DFT results

We ran Stillinger-Weber (force field) on ordered Zn<sub>0.5</sub>Hg<sub>0.5</sub>S<sub>0.5</sub>Te<sub>0.375</sub>Se<sub>0.125</sub> (space group P3m1, no. 156) and found that its B<sub>0</sub> is 68 GPa.
When CdMg<sub>3</sub>Zn<sub>2</sub>O<sub>6</sub> (space group P1, no. 1) is calculated with MACE-MPA-0 (machine-learned potential), the B<sub>0</sub> is 108 GPa.
When ordered Cd<sub>0.25</sub>Zn<sub>0.75</sub>Se<sub>0.5</sub>Te<sub>0.5</sub> (space group Cmm2, no. 35) is calculated with Stillinger-Weber (force field), the B<sub>0</sub> is 64 GPa.
We ran EAM (force field) on PtCu<sub>3</sub> (space group Pm-3m, no. 221) and found that its B<sub>0</sub> is 163 GPa.
We ran MACE-MPA-0 (machine-learned potential) on Ti<sub>3</sub>Co<sub>2</sub>NiSi<sub>3</sub> (space group Amm2, no. 38) and found that its B<sub>0</sub> is 184 GPa.
We ran PET-OMAD-S (machine-learned potential) on ordered Ga<sub>0.5</sub>Al<sub>0.5</sub>Sb<sub>0.5</sub>P<sub>0.5</sub> (space group Cm, no. 8) and found that its B<sub>0</sub> is 62 GPa.
We ran GGA-PBE on Ca2Si (space group Fm-3m) and found that its B<sub>0</sub> is 37 GPa.
We ran GGA-PBE on AuCuSn<sub>2</sub> (space group P-3m1, no. 164) and found that its B<sub>0</sub> is 77 GPa.
When ordered Mg<sub>0.125</sub>Hg<sub>0.375</sub>Zn<sub>0.5</sub>S (space group R3m, no. 160) is calculated with PET-OMAD-S (machine-learned potential), the B<sub>0</sub> is 65 GPa.
When ordered Mg<sub>0.5</sub>Cd<sub>0.5</sub>I<sub>2</sub> (space group C2/m, no. 12) is calculated with PBE+D3(BJ), the B<sub>0</sub> is 18 GPa.
We ran MACE-MPA-0 (machine-learned potential) on Zr<sub>2</sub>Ti<sub>2</sub>NbN<sub>5</sub> (space group C2/m, no. 12) and found that its B<sub>0</sub> is 260 GPa.
When Co3Cu (space group Pm-3m) is calculated with GGA-PBE, the B<sub>0</sub> is 185 GPa.
When zinc blende Si<sub>0.5</sub>Ge<sub>0.5</sub> is calculated with SevenNet-l3i5 (machine-learned potential), the B<sub>0</sub> is 79 GPa.
When GeSb2STe3 (space group R3m) is calculated with DFT-LDA, the B<sub>0</sub> is 47 GPa.
When VSn3O8 (space group Immm) is calculated with CHGNet 0.3.0 (machine-learned potential), the B<sub>0</sub> is 153 GPa.
When MgSnSiO<sub>5</sub> (space group Amm2, no. 38) is calculated with SevenNet-0 (machine-learned potential), the B<sub>0</sub> is 158 GPa.
As measured, Ir (Fm-3m) has a bulk modulus of 355 GPa (fcc). We ran GGA-PBEsol on face-centered cubic Ir and found that its B<sub>0</sub> is 391 GPa.
When NbVN2 (space group P3m1) is calculated with PET-OMat-S (machine-learned potential), the B<sub>0</sub> is 216 GPa.
We ran SevenNet-l3i5 (machine-learned potential) on ordered LiGeTa<sub>0.25</sub>Nb<sub>0.75</sub>O<sub>5</sub> (space group Pm, no. 6) and found that its B<sub>0</sub> is 93 GPa.
When ordered GeS<sub>0.25</sub>Te<sub>0.75</sub> (space group Cm, no. 8) is calculated with GGA-PBE, the B<sub>0</sub> is 31 GPa.
We ran GGA-PBEsol on LaThIr<sub>6</sub>B<sub>4</sub> (space group P6/mmm, no. 191) and found that its B<sub>0</sub> is 262 GPa.
We ran WC on antiperovskite Ca<sub>3</sub>PbO and found that its B<sub>0</sub> is 59 GPa.
We ran GGA-PBEsol on ordered In<sub>0.6</sub>Ga<sub>0.4</sub>Sb (space group C2, no. 5) and found that its B<sub>0</sub> is 46 GPa.
When SnSi<sub>5</sub>C<sub>3</sub>Ge<sub>3</sub> (space group Pm, no. 6) is calculated with PET-OMAD-S (machine-learned potential), the B<sub>0</sub> is 113 GPa.
We ran MACE-MPA-0 (machine-learned potential) on ordered HfGe<sub>0.5</sub>Si<sub>0.5</sub>O<sub>4</sub> (space group I-4, no. 82) and found that its B<sub>0</sub> is 223 GPa.
When ordered In<sub>0.5</sub>Ga<sub>0.25</sub>Al<sub>0.25</sub>Sb<sub>0.5</sub>As<sub>0.5</sub> (space group Cm, no. 8) is calculated with PET-OMAD-S (machine-learned potential), the B<sub>0</sub> is 51 GPa.
We ran Stillinger-Weber (force field) on ordered Cd<sub>0.75</sub>Hg<sub>0.25</sub>S<sub>0.5</sub>Se<sub>0.5</sub> (space group Cm, no. 8) and found that its B<sub>0</sub> is 57 GPa.
We ran Stillinger-Weber (force field) on Cd2HgZn2S5 (space group R3m) and found that its B<sub>0</sub> is 78 GPa.
We ran SevenNet-0 (machine-learned potential) on Ag<sub>6</sub>SbAsO<sub>8</sub> (space group P23, no. 195) and found that its B<sub>0</sub> is 70 GPa.
We ran DFT-LDA on Bi<sub>2</sub>Sb<sub>4</sub>Se<sub>6</sub>Te<sub>3</sub> (space group C2/m, no. 12) and found that its B<sub>0</sub> is 46 GPa.
When In<sub>3</sub>Ga<sub>2</sub>AlN<sub>6</sub> (space group Cm, no. 8) is calculated with PET-OMat-S (machine-learned potential), the B<sub>0</sub> is 142 GPa.
We ran GGA-PBEsol on Y2ScInN4 (space group R-3m) and found that its B<sub>0</sub> is 181 GPa.